tetragonal Ga₄Cu₃PtCa₂ (P4̄m2, no. 115) by r2SCAN → real part of the relative permittivity at 633 nm -16, imaginary part of the relative permittivity at 633 nm 14